Calculated properties

At the HSE06 on r2SCAN geometries level, the 90 O atoms in amorphous In-Ga-Zn oxide (In:Ga:Zn = 2:1:3) (defect-free, quenched sample 7) (remark: such values missed their lab check; a learned potential made the glass) shows an absolute oxygen-17 quadrupolar coupling C_Q averaged over all oxygen atoms of 3.35 MHz, a site-averaged magnitude of the ¹⁷O NMR quadrupolar coupling C_Q (34 sites with 3 metal atoms in the first coordination shell) of 4.73 MHz and a site-averaged magnitude of the ¹⁷O NMR quadrupolar coupling C_Q (54 sites with 4 metal atoms in the first coordination shell) of 2.56 MHz.

At the r2SCAN level, the 96 O atoms in amorphous InGaZnO_x (In/Ga/Zn molar ratio 1/3/2) (defect-free, quenched sample 8) (remark: such values missed their lab check; a learned potential made the glass) shows an absolute oxygen-17 quadrupolar coupling C_Q averaged over all oxygen atoms of 4.11 MHz, a site-averaged magnitude of the ¹⁷O NMR quadrupolar coupling C_Q (66 sites with 3 metal atoms in the first coordination shell) of 4.76 MHz and a site-averaged magnitude of the ¹⁷O NMR quadrupolar coupling C_Q (29 sites with 4 metal atoms in the first coordination shell) of 2.62 MHz.

At the r2SCAN level, the 78 O atoms in amorphous Ga-Zn oxide (Ga:Zn = 1:5) (defect-free, quenched sample 5) (remark: such values missed their lab check; a learned potential made the glass) shows an absolute oxygen-17 quadrupolar coupling C_Q averaged over all oxygen atoms of 3.09 MHz, a site-averaged magnitude of the ¹⁷O NMR quadrupolar coupling C_Q (22 sites with 3 metal atoms in the first coordination shell) of 4.47 MHz and a site-averaged magnitude of the ¹⁷O NMR quadrupolar coupling C_Q (54 sites with 4 metal atoms in the first coordination shell) of 2.54 MHz.

At the HSE06 on r2SCAN geometries level, the 98 O atoms in amorphous InGaZnO_x (In/Ga/Zn molar ratio 3/1/1) (defect-free, quenched sample 8) (remark: such values missed their lab check; a learned potential made the glass) shows an absolute oxygen-17 quadrupolar coupling C_Q averaged over all oxygen atoms of 3.74 MHz, a site-averaged magnitude of the ¹⁷O NMR quadrupolar coupling C_Q (42 sites with 3 metal atoms in the first coordination shell) of 4.97 MHz and a site-averaged magnitude of the ¹⁷O NMR quadrupolar coupling C_Q (53 sites with 4 metal atoms in the first coordination shell) of 2.79 MHz.